Relaxed structures from a DFT study of these cases:
- hydridodimethylaluminium adsorbed on a full inhibitor layer of aniline (bound by aniline → C6H6N* + ½ H2; 5.4 per nm²) on bare Cu(111)
- the reaction AlHMe2 → AlMe2* + H* (AlHMe2 = hydridodimethylaluminium) at a full inhibitor layer of aniline (bound by aniline → C6H6N* + ½ H2; 5.4 per nm²) on bare Cu(111)
- the reaction AlHMe2 → AlHMe* + Me* (AlHMe2 = hydridodimethylaluminium) at a full inhibitor layer of aniline (bound by aniline → C6H6N* + ½ H2; 5.4 per nm²) on bare Cu(111)
- the reaction [C6H6N]* + AlHMe2 → Me* + [C6H6N]AlHMe (AlHMe2 = hydridodimethylaluminium) at a full inhibitor layer of aniline (bound by aniline → C6H6N* + ½ H2; 5.4 per nm²) on bare Cu(111)
- hydridodimethylaluminium adsorbed on a full inhibitor layer of aniline (bound by aniline → C6H6N* + ½ H2; 5.4 per nm²), less one molecule per cell, on bare Cu(111)
- the reaction AlHMe2 → AlMe2* + H* (AlHMe2 = hydridodimethylaluminium) at a full inhibitor layer of aniline (bound by aniline → C6H6N* + ½ H2; 5.4 per nm²), less one molecule per cell, on bare Cu(111)

They can include metastable forms and reference structures, such as a clean host or a free molecule. Learned potentials proposed many of the starting structures, and made any amorphous part.

A slab (AlC44Cu108H49N7), relaxed in r2SCAN+rVV10 with the first 54 atoms held:
209
Lattice="13.0813 0 0 -6.5407 11.3288 0 0 0 27.5" pbc="T T F"
Cu 2.907 0 6
Cu 7.267 0 6
Cu 11.628 0 6
Cu 0.727 1.259 6
Cu 5.087 1.259 6
Cu 9.448 1.259 6
Cu -1.454 2.518 6
Cu 2.907 2.518 6
Cu 7.267 2.518 6
Cu 0.727 3.776 6
Cu 5.087 3.776 6
Cu 9.448 3.776 6
Cu -1.454 5.035 6
Cu 2.907 5.035 6
Cu 7.267 5.035 6
Cu -3.634 6.294 6
Cu 0.727 6.294 6
Cu 5.087 6.294 6
Cu -1.454 7.553 6
Cu 2.907 7.553 6
Cu 7.267 7.553 6
Cu -3.634 8.811 6
Cu 0.727 8.811 6
Cu 5.087 8.811 6
Cu -5.814 10.07 6
Cu -1.453 10.07 6
Cu 2.907 10.07 6
Cu 1.454 0 8.055
Cu 5.814 0 8.055
Cu 10.174 0 8.055
Cu -0.727 1.259 8.055
Cu 3.634 1.259 8.055
Cu 7.994 1.259 8.055
Cu 1.454 2.518 8.055
Cu 5.814 2.518 8.055
Cu 10.174 2.518 8.055
Cu -0.727 3.776 8.055
Cu 3.634 3.776 8.055
Cu 7.994 3.776 8.055
Cu -2.907 5.035 8.055
Cu 1.454 5.035 8.055
Cu 5.814 5.035 8.055
Cu -0.727 6.294 8.055
Cu 3.634 6.294 8.055
Cu 7.994 6.294 8.055
Cu -2.907 7.553 8.055
Cu 1.454 7.553 8.055
Cu 5.814 7.553 8.055
Cu -5.087 8.811 8.055
Cu -0.727 8.811 8.055
Cu 3.634 8.811 8.055
Cu -2.907 10.07 8.055
Cu 1.454 10.07 8.055
Cu 5.814 10.07 8.055
Cu 6.538 1.206 10.099
Cu 10.896 1.227 10.07
Cu 2.174 1.277 10.114
Cu -0.003 2.484 10.104
Cu 4.353 2.498 10.085
Cu 8.712 2.513 10.062
Cu 2.173 3.776 10.1
Cu 6.491 3.754 10.097
Cu 10.905 3.76 10.068
Cu 4.318 5.003 10.131
Cu 8.731 5.037 10.088
Cu 0.01 5.058 10.085
Cu -2.21 6.292 10.106
Cu 2.186 6.315 10.134
Cu 6.552 6.284 10.091
Cu 4.355 7.539 10.094
Cu -2.184 8.798 10.08
Cu 2.172 8.796 10.109
Cu -0.025 10.048 10.148
Cu 4.387 10.026 10.09
Cu -4.363 10.056 10.112
Cu -6.522 11.314 10.101
Cu -2.224 11.306 10.125
Cu 2.151 11.321 10.072
Cu -4.359 7.561 10.155
Cu 0.029 7.557 10.161
Cu 6.526 8.742 10.18
Cu 7.258 4.945 12.046
Cu 5.107 6.231 12.048
Cu 2.943 10.137 12.01
Cu 5.102 1.215 12.071
Cu 9.454 1.269 12.079
Cu 7.283 2.47 12.058
Cu 11.6 2.486 12.103
Cu 2.947 2.579 12.14
Cu 0.674 3.738 12.061
Cu 9.466 3.734 12.087
Cu -1.476 5.005 12.061
Cu -1.431 7.515 12.08
Cu 7.231 9.995 12.095
Cu 5.087 11.318 12.094
Cu 2.796 0.082 12.161
Cu 0.671 1.265 12.234
Cu 5.109 3.741 12.24
Cu 2.793 5.098 12.174
Cu -3.601 6.263 12.226
Cu 2.987 7.601 12.18
Cu -3.595 8.826 12.173
Cu -1.499 10.049 12.16
Cu 7.266 0 12.25
Cu 0.694 6.32 12.251
Cu 7.3 7.427 12.302
Cu 0.793 8.832 12.254
Cu 5.133 8.769 12.301
N 1.827 0.741 13.845
N 3.959 3.277 13.794
H 8.234 4.119 13.816
N -2.625 9.627 13.786
N 1.604 5.766 13.909
N 8.507 6.81 13.89
N 3.962 8.234 13.855
N 0.734 10.159 13.86
H -0.68 4.302 13.959
H 5.348 5.877 14.048
H -3.073 10.519 14.004
H 9.437 0.435 14.142
H 3.359 4.049 14.091
H 2.21 1.623 14.179
H 3.499 9.083 14.179
H -5.268 9.47 14.191
H -0.19 9.861 14.17
H 6.255 1.903 14.267
H 2.264 6.457 14.258
H -1.519 7.192 14.309
H -4.246 7.7 14.256
C 8.366 4.541 14.821
C 1.123 0.167 14.905
C -0.204 4.443 14.934
C 4.353 2.623 14.982
C 0.975 5.195 15.024
C 8.477 5.926 14.98
C 5.01 6.31 14.996
C 4.312 7.521 15.015
C -2.278 9.086 15.034
C -5.67 10.116 14.971
C 1.465 10.413 15.03
C 5.566 1.945 15.113
C 2.558 11.289 15.065
C -1.71 7.817 15.185
H 8.359 2.603 15.71
H 0.823 2.035 15.918
H -1.763 3.38 15.935
C 8.425 3.667 15.893
C 0.658 0.969 15.955
H 2.598 3.264 16.032
C 6.733 9.559 16.037
C 3.53 2.719 16.112
C -0.827 3.916 16.056
H 5.886 4.711 16.117
H 6.57 8.489 16.071
H -2.944 10.843 16.097
H 10.539 1.001 16.244
C 5.333 5.641 16.169
H 0.228 9.147 16.25
C -2.522 9.847 16.192
C 1.048 9.85 16.25
C 9.71 0.304 16.263
C 5.952 1.426 16.342
C 1.508 5.391 16.311
C 8.613 6.404 16.292
C 3.957 8.039 16.27
H 3.439 8.984 16.315
H 6.917 0.952 16.436
H 2.42 5.965 16.423
C -1.424 7.321 16.448
H -1.021 6.326 16.544
H 8.703 7.473 16.461
C -0.061 0.422 17.002
C 6.246 10.373 17.067
C 8.573 4.157 17.184
C 3.909 2.186 17.333
C -0.279 4.108 17.32
C 0.896 4.849 17.432
C 8.658 5.534 17.371
C 4.971 6.168 17.405
C 4.283 7.376 17.442
C -2.22 9.35 17.449
C 1.647 10.211 17.446
C 5.133 1.541 17.458
C 2.708 11.115 17.469
C -1.674 8.078 17.586
H -0.459 1.081 17.766
H 5.562 9.956 17.799
H 8.613 3.477 18.028
H 3.243 2.275 18.183
H -0.772 3.713 18.2
H 5.234 5.644 18.315
H -2.429 9.964 18.317
H 9.714 0.074 18.405
H 5.45 1.132 18.41
H 1.343 5.018 18.406
H 8.762 5.944 18.368
H 3.992 7.813 18.393
H 1.277 9.776 18.368
H -1.452 7.673 18.567
H -4.395 8.198 18.684
H 2.189 0.06 19.029
H 6.986 7.87 19.02
Al -5.594 10.405 19.246
C 7.845 8.479 19.319
H 12.225 0.785 20.095
H 5.073 10.462 20.205
H 8.103 8.186 20.344
C 5.971 11.08 20.308
H 6.236 11.053 21.371

A slab (AlC44Cu108H49N7), relaxed in r2SCAN+rVV10 with the first 54 atoms held:
209
Lattice="13.0813 0 0 -6.5407 11.3288 0 0 0 27.5" pbc="T T F"
Cu 2.907 0 6
Cu 7.267 0 6
Cu 11.628 0 6
Cu 0.727 1.259 6
Cu 5.087 1.259 6
Cu 9.448 1.259 6
Cu -1.454 2.518 6
Cu 2.907 2.518 6
Cu 7.267 2.518 6
Cu 0.727 3.776 6
Cu 5.087 3.776 6
Cu 9.448 3.776 6
Cu -1.454 5.035 6
Cu 2.907 5.035 6
Cu 7.267 5.035 6
Cu -3.634 6.294 6
Cu 0.727 6.294 6
Cu 5.087 6.294 6
Cu -1.454 7.553 6
Cu 2.907 7.553 6
Cu 7.267 7.553 6
Cu -3.634 8.811 6
Cu 0.727 8.811 6
Cu 5.087 8.811 6
Cu -5.814 10.07 6
Cu -1.453 10.07 6
Cu 2.907 10.07 6
Cu 1.454 0 8.055
Cu 5.814 0 8.055
Cu 10.174 0 8.055
Cu -0.727 1.259 8.055
Cu 3.634 1.259 8.055
Cu 7.994 1.259 8.055
Cu 1.454 2.518 8.055
Cu 5.814 2.518 8.055
Cu 10.174 2.518 8.055
Cu -0.727 3.776 8.055
Cu 3.634 3.776 8.055
Cu 7.994 3.776 8.055
Cu -2.907 5.035 8.055
Cu 1.454 5.035 8.055
Cu 5.814 5.035 8.055
Cu -0.727 6.294 8.055
Cu 3.634 6.294 8.055
Cu 7.994 6.294 8.055
Cu -2.907 7.553 8.055
Cu 1.454 7.553 8.055
Cu 5.814 7.553 8.055
Cu -5.087 8.811 8.055
Cu -0.727 8.811 8.055
Cu 3.634 8.811 8.055
Cu -2.907 10.07 8.055
Cu 1.454 10.07 8.055
Cu 5.814 10.07 8.055
Cu 10.893 3.76 10.042
Cu 8.683 0.001 10.07
Cu 6.539 1.213 10.104
Cu 10.902 1.24 10.056
Cu 2.181 1.276 10.142
Cu 0.021 2.474 10.083
Cu 4.35 2.498 10.09
Cu 8.712 2.516 10.06
Cu 6.491 3.747 10.105
Cu 2.175 3.781 10.132
Cu 4.323 5.003 10.139
Cu 8.73 5.019 10.114
Cu 0.01 5.055 10.088
Cu -2.221 6.271 10.125
Cu 2.188 6.317 10.144
Cu 6.549 6.275 10.096
Cu 4.361 7.54 10.09
Cu -2.186 8.787 10.076
Cu 2.174 8.801 10.092
Cu -4.355 10.049 10.113
Cu -0.032 10.044 10.14
Cu 4.384 10.043 10.087
Cu -6.528 11.322 10.123
Cu -2.218 11.298 10.128
Cu 0.024 7.544 10.156
Cu 8.717 7.546 10.161
Cu 6.532 8.747 10.174
Cu 2.91 10.171 11.996
Cu 11.618 0.026 12.13
Cu 5.098 1.214 12.072
Cu 9.452 1.268 12.091
Cu 7.282 2.455 12.085
Cu 11.635 2.487 12.053
Cu 0.694 3.74 12.097
Cu 9.445 3.703 12.13
Cu 7.253 4.931 12.063
Cu -1.476 5.005 12.097
Cu 5.102 6.246 12.064
Cu -1.436 7.486 12.069
Cu 7.256 10.009 12.089
Cu 2.858 0.051 12.177
Cu 2.956 2.601 12.178
Cu 5.114 3.733 12.248
Cu 2.825 5.141 12.202
Cu 3.01 7.655 12.158
Cu -3.602 8.777 12.17
Cu 0.796 8.816 12.205
Cu -1.517 10.015 12.161
Cu 0.721 1.218 12.297
Cu 9.422 6.212 12.275
Cu 0.704 6.3 12.278
Cu 7.26 7.439 12.294
Cu 5.134 8.826 12.257
Cu 0.7 11.32 12.255
H -0.777 3.709 12.985
N 3.956 3.317 13.838
N 3.863 8.579 13.8
N -2.586 9.352 13.822
N 0.573 10.144 13.836
N 1.934 0.694 13.86
N 1.87 5.9 13.887
N 8.306 6.791 13.907
H 7.023 4.374 13.975
H 3.358 9.447 13.99
H -0.297 9.641 14.018
H 3.493 4.192 14.083
H -1.532 6.833 14.067
H 2.326 6.787 14.096
H 7.38 9.55 14.087
H -3.015 10.224 14.128
H 2.394 1.555 14.151
Al 10.597 1.941 14.222
H 5.171 0.908 14.267
H -4.327 7.634 14.263
H 0.795 3.458 14.437
H 5.092 6.234 14.394
H 8.225 1.11 14.632
H 10.062 4.499 14.616
C 7.44 4.721 14.928
H 5.118 10.938 14.875
C 1.62 0.001 15.038
C 8.064 5.969 15.017
C -1.686 7.376 15.007
C -2.234 8.663 14.999
C -5.489 10.055 15.036
C 4.316 2.732 15.063
C 1.525 5.363 15.138
C 4.257 8.111 15.065
C 1.081 10.443 15.112
C 4.927 1.479 15.168
C 10.47 3.646 15.159
C 11.563 0.621 15.269
H -0.5 1.017 15.331
H -1.549 3.853 15.324
C 0.967 4.091 15.305
C 4.867 6.87 15.255
C 8.195 0.354 15.419
H 6.852 2.916 15.907
H 0.428 8.574 15.945
C 7.32 3.884 16.024
H 9.985 3.609 16.137
H 3.545 9.87 16.068
H 3.567 4.394 16.2
H -0.979 5.73 16.168
C -1.373 6.734 16.195
H 2.225 7.1 16.202
H 6.8 8.433 16.172
C 4.002 8.9 16.197
C -2.461 9.272 16.243
C 7.251 9.414 16.213
C 0.882 9.532 16.162
C 1.869 0.598 16.284
H 11.182 0.554 16.292
H 2.325 1.578 16.318
C 4.036 3.423 16.253
C 1.779 6.119 16.297
C 8.499 6.371 16.29
H -2.909 10.255 16.272
C 5.243 0.951 16.412
H -4.114 7.338 16.404
C 5.188 6.436 16.532
H -0.826 11.311 16.474
C 0.634 3.621 16.57
C 8.548 0.672 16.725
H 0.175 2.645 16.669
H 5.658 5.475 16.658
H 8.958 1.652 16.939
C 7.776 4.291 17.274
C 8.353 5.55 17.396
C -1.576 7.365 17.418
C -2.129 8.639 17.429
C -5.603 10.028 17.441
C 4.36 2.894 17.49
C 4.32 8.458 17.469
C 1.217 9.862 17.463
C -5.018 11.287 17.464
C 4.964 1.646 17.581
C 1.481 5.629 17.556
C 4.911 7.215 17.648
C 0.89 4.379 17.706
C 1.794 11.096 17.756
H 7.662 3.639 18.133
H -1.321 6.854 18.339
H 1.036 9.139 18.251
H 4.106 9.101 18.316
H 1.721 0.458 18.407
H 4.135 3.471 18.381
H 8.712 5.901 18.357
H 1.706 6.241 18.423
H -2.318 9.153 18.366
H 7.205 9.519 18.357
H 5.224 1.217 18.542
H 5.172 6.856 18.637
H 0.637 3.996 18.687
H 8.594 0.028 18.775
